First-principles data

| Compound | Symmetry | Case | Theory | Remark | Result |
|---|---|---|---|---|---|
| rock-salt PbSe | - | interstitial nitrogen | r2SCAN+rVV10 | - | d_min(N–Se), q = -1 1.87 Å |
| clean Au(111) | - | reaction WF6 → WF5* + F* (dissociative adsorption), 1.16 nm² cell | transition-state theory on rev-vdW-DF2//r2SCAN+rVV10 | r2SCAN+rVV10 missed its lab check on barriers | log10 k (s⁻¹) for barrier crossing from the adsorbed state, 300 °C -7.5; log10 k (s⁻¹) for barrier crossing from the adsorbed state, 400 °C -4.6 |
| amorphous In-Ga oxide (In:Ga = 2:1) | - | O atom (bonded to 2 In and 1 Ga; 3.87 Å from the defect) at an O vacancy (charge 0; the missing O was bonded to 4 In; nearest metals In at 1.7 Å, In at 1.9 Å, In at 2.3 Å, In at 2.4 Å and Ga at 3.5 Å) | DFT-r2SCAN | such values missed their lab check; a learned potential made the glass; it may ionize in a larger cell | nuclear quadrupole coupling constant C_Q of ¹⁷O 5.56 MHz; quadrupolar asymmetry parameter η_Q 0.46 |
| α-quartz SiO2 | P3221 | As on Si's site next to Ga on Si's site, charge +1, spin 1/2, about C1 symmetry, nucleus: O with 1 Si at 1.60 Å and 1 Ga at 1.75 Å, 3.01 Å from the atom with the most spin | PBEsol on HSE06 geometries | HSE06, which gave the structure, may spread the hole too far | ¹⁷O A_iso -1.01 MHz; axial component of the ¹⁷O hyperfine tensor, (A∥ − A_iso)/2 -10.6 MHz; ¹⁷O quadrupolar coupling constant C_Q -4.92 MHz; Voronoi spin population of the atom 0.068 electrons |
| corundum (Al2O3) | - | chlorine–hafnium defect pair (Cl_O–Hf_Al), charge +1, spin 1/2, about C1 symmetry, nucleus: Al with 6 O at 1.81 to 1.99 Å, 3.19 Å from the atom with the most spin | DD-PBE0 on HSE06 geometries | - | ²⁷Al quadrupolar coupling constant -3.94 MHz; Voronoi spin population of the atom 0.006 electrons |
| hafnium zirconium oxide (HfZrO4) | Pc, #7 | titanium–hydrogen defect pair (Ti_Hf–H_i), polar orthorhombic phase, Hf and Zr in alternate (001) planes, charge +1 | DFT-r2SCAN | - | QTAIM charge of a single O atom 1.2 Å away from the defect centre -1.33 e; QTAIM charge of a single O atom 1.7 Å away from the defect centre -1.29 e; QTAIM charge of a single O atom 1.9 Å away from the defect centre -1.28 e; mean Bader charge on 2 O atoms at 2.7 Å from the defect centre -1.29 e; QTAIM charge of a single O atom 2.8 Å away from the defect centre -1.28 e; QTAIM charge of a single O atom 3.0 Å away from the defect centre -1.29 e |
| a-InZnO (In:Zn = 2:1) | - | Zn atom (neighbours O at 2.11, 2.12, 2.15 and 2.25 Å; H at 1.64 Å; nearest metal Zn at 3.14 Å; 1.64 Å from the defect) at interstitial H (charge -1; as H on metal; nearest metals Zn at 1.6 Å, Zn at 2.4 Å, In at 2.7 Å, In at 3.3 Å and In at 3.4 Å) | r2SCAN ΔSCF | not checked against measurements; a learned potential made the glass; usually not the lowest form at this charge; without the cell's charged background, about 0.2 eV higher per unit of positive charge | Zn 2p core-level binding energy shift relative to the Zn average in the defect-free film 0.00 eV |
| bare wurtzite ZnO(10-10) | - | ordered monolayer of the sulfonic acid C10H5F17O3S (R-SO3H → RSO3* + H*, R = 1H,1H,2H,2H-perfluorodecyl, H* on a surface anion) | optB88-vdW on rev-vdW-DF2 geometries | this kind of calculation missed its lab check | most stable coverage by energy per molecule (among 1.99, 2.39 and 2.98) 2.98 molecules/nm² |
| a-InGaZnO (In:Ga:Zn = 1:1:2) | - | O atom (neighbours Ga at 1.96 Å (which has 5 O), Zn at 2.08 Å (5 O), In at 2.15 Å (6 O), In at 2.18 Å (5 O)), defect-free, quenched sample 7 | LAK ΔSCF on r2SCAN geometries | not checked against measurements; a learned potential made the glass | O 1s core-level binding energy shift relative to the O average in the defect-free film -0.36 eV |
| P-site-doped GaP (F-43m) with 7.7×10²⁰ S atoms per cm³ (3.12% of that sublattice) | - | periodic array of neutral dopants, at the undoped r2SCAN lattice, no spin-orbit coupling | DFT-r2SCAN | not checked against measurements | rigid-band Fermi level above the CBM of the pristine host at the same electron density 0.215 eV; D(E_F) for rigid bands of the pure host at matched electron density 6.6e+21 per eV per cm³ |
| diamond cubic Si | Fd-3m | Bi on Si's site next to Pt on Si's site, net spin 1 μB at charge 0 and 0 μB at charge -1, in a metastable form at charge -1 | HISS | the spin is unsure; such values missed their lab check | E_em^vert (e⁻ capture, initial q = 0) 0.27 eV; vertical electron photoionization energy of the defect in charge state -1 0.45 eV; E_em for hole capture at q = -1 (vertical, if radiative) 0.97 eV; Franck-Condon photoionization energy for hole release from charge 0 1.15 eV |
| titanium nitride (TiN) | Fm-3m, #225 | diffusion of interstitial carbon, at rest C takes a site of N and pushes that atom out | r2SCAN+rVV10 on rescaled r2SCAN geometries | not checked against measurements; a lower path may have been missed | activation barrier for 3D migration neglecting zero-point vibrational energy 1.94 eV; ZPE-corrected 3D migration barrier (ZPE from r2SCAN) 1.91 eV |
| wurtzite GaN | P63mc | Mn on Ga's site next to Zn on Ga's site, charge -1, spin 2, about Cs symmetry, nucleus: Ga with 4 N at 1.95 Å, 3.2 Å from the atom with the most spin, mean of 2 alike | PBEsol on HSE06 geometries | the isotropic part lacks core polarization | Fermi contact term for ⁶⁹Ga 12.4 MHz; axial hyperfine coupling constant b of ⁶⁹Ga (with A∥ = a + 2b) 0.75 MHz |
| N loss from HCN* to give CH* and N* on the Si-terminated (10-12) facet of NbSi2 already carrying 3.9 Si adatoms per nm² | - | 1.53 nm² cell | harmonic transition-state theory on optB88-vdW//rev-vdW-DF2 | the same calculation in rev-vdW-DF2 missed its lab check on clean surfaces' barriers; the surface itself rearranges; an adsorbed state may be short-lived; the search may have missed a lower arrangement of the layer | log10(k_rev/s⁻¹) at 300 °C, per site at unit coverages -5.5 |
| the first transition state in the aqueous cleavage of the Si-O bond of Si(OSiH3)2(O⁻)-OSiH3 (a cluster model of SiO2 in an alkali) by HF | - | 3 further explicit waters, etchant at 1 mol/L, associative path; at this point: Si-F forms | B3LYP-D4/C-PCM | - | Si–O distance to the leaving group 1.639 Å; imaginary frequency (absolute value) 117 cm^-1; internuclear distance of the nascent Si–F bond 2.265 Å; bond angle between the attacking and departing groups 81 ° |
| InAl3As4 | P-43m | Ge on As's site, an ordered alloy | DD-RSH-CAM | this method missed its lab check on levels | emission bandwidth at 300 K for electron capture by a center of charge 0 0.30 eV |